First-principles data

| Compound | Case | Theory | Remark | Result |
|---|---|---|---|---|
| m-HfO₂(-111) fluorinated to 18.3 F per nm² | ligand transfer F* + SiF2Cl2 → Cl* + SiF3Cl, which hands Cl to a top Hf atom (originally bonded to 5 F and 3 O), 1.31 nm² surface cell | r2SCAN+rVV10 | this method missed its lab check on barriers; other bonds change too; the barrier may be largely the molecule's release from another site; the product has a lower form; the starting site has a lower form; the surface is metastable, as it has a lower form | overall barrier including desorption (largest rise from any state to a later one) 1.28 eV |
| monoclinic (P21/c) HfO2 with Al on 12.5% of the cation sites and compensating vacancies on 3.12% of the O sites | clamped to the polar phase's (111) plane at 0% biaxial strain, in its own lowest orientation, one quasi-random Hf28Al4O62 cell | HSE06 on r2SCAN+rVV10 geometries | not checked against measurements; a more distorted form of the stress-free polar phase is lower | energy relative to the polar orthorhombic Pca2_1 film -46.8 meV per formula unit |
| Si0.5Ge0.5(100), with OH on each dimer's Si and H on its Ge, on alternate sides of the row | band of the Ge-H stretch of GeH bonded to three Si (one mode per cell) at the reacting site before the step O-H* + MoO2Cl2 → O-MoO2Cl* + HCl, 1.2 nm² cell | PBEsol | one random arrangement of the alloy | wave number (harmonic) 1985 1/cm |
| bixbyite In₂O₃ | phosphorus substitutional on oxygen, charge state +3, P relaxed off-center, resembling an interstitial–vacancy pair, free-carrier scattering neglected | HSE06 (partly with r2SCAN force constants) + T-matrix and Boltzmann transport | the same calculation in r2SCAN missed its lab check on dopants that give free carriers; the defect's scattering is probably a little low | defect concentration giving ΔκL/κL,0 = −10% at room temperature 9.8e+18 cm⁻³; defect concentration giving ΔκL/κL,0 = −50% at room temperature 2e+20 cm⁻³ |
| additional indium atom in the amorphous Ga₂O₃ matrix | averaged over cells with only the lowest-energy site of each counted | r2SCAN | not checked against measurements; a learned potential made the glass; charge or spin leaves the guest in some cells; a charge between them is left out, as it didn't stay on the guest | (3+/1+) CTL above the VBM 1.91 eV |
| In-Ga-Zn oxide (amorphous, 10:1:1 metal atomic ratio) | O atom (bonded to 2 In and 1 Ga; 2.51 Å from the defect) at interstitial H (charge -1; as H on metal; nearest metals In at 1.8 Å, In at 2.6 Å, In at 2.9 Å, In at 3.0 Å and In at 3.1 Å) | LAK on r2SCAN geometries | such values missed their lab check; a learned potential made the glass; the structure isn't a minimum in HSE06; usually not the lowest form at this charge | ¹⁷O QCC (C_Q) 5.16 MHz |
| aqueous conversion of [Zn(C3H4N2)3(H2O)3]²⁺ (octahedral, singlet, ligand bound by 3 ring N, protonated at ring N ×3) to [Zn(C3H4N2)3(H2O)]²⁺ (tetrahedral, singlet, ligand bound by 3 ring N, protonated at ring N ×3) | balanced by liquid water; ligand, in any protonation state: imidazole | r2SCAN-D4/SMD//B3LYP-D4 with no outer waters | not checked against measurements | standard Gibbs energy change at 25 °C -15.4 kJ mol⁻¹ |
| O vacancy near the interface of monoclinic HfO₂ with its (001) face on amorphous SiO₂ | 0.5 Å into the monoclinic HfO2 from interface 2, total charge 0, reaction: the O vacancy + H2 → 2 H on its cations | HISS | one path at one site in one model; not checked against measurements | reverse barrier 2.59 eV |
| wurtzite Zn0.67Mg0.33O with In on 4.17% of the cation sites and compensating vacancies on 2.08% of the cation sites | stress-free, one quasi-random Zn29Mg16In2O48 cell, uniform polarization reversal through the layered hexagonal structure | HSE06 on r2SCAN+rVV10 geometries | - | calculated band gap Eg (at the transition state) 3.15 eV |
| bare β-Si3N4(10-10) | Cl atom (bonded to Si of the surface) of reacted SiH2Cl2 (split into ClH2Si (on N) and Cl (on Si)), coverage 0.76 per nm² | r2SCAN on r2SCAN+rVV10 geometries | other products may be lower | initial-state Bader charge of Cl (no core hole) -0.76 e; Bader charge on Cl in the core-hole state, including the charge of the hole 0.02 e; number of electrons gained by the adsorbate on core-hole formation from Bader analysis, which overestimates the charge transfer 0.21 |
| step Rh(acac)(CO)₂* → Rh(CH₃C(O)CHC(CH₂)O)(CO)₂* + H* on the (211) surface of rhodium precovered with 5.6 CH₃ species per square nanometre | 1.78 nm² cell, acac: acetylacetonate | rev-vdW-DF2 | - | stretched C-H bond length in the TS geometry (bond breaking) 1.39 Å; magnitude of the imaginary frequency at the transition state in the rigid-slab approximation 599 1/cm; Bader charge on the adsorbate in the transition state (net) -0.62 e; ZPE correction to the forward barrier -0.14 eV |
| an NbOI2-type monolayer of NbOI2 | at +1% biaxial strain, in a form with no polar shift, on the polar form's lattice | PBEsol | not checked against measurements | energy relative to the polar phase 17.44 meV per 8-atom cell |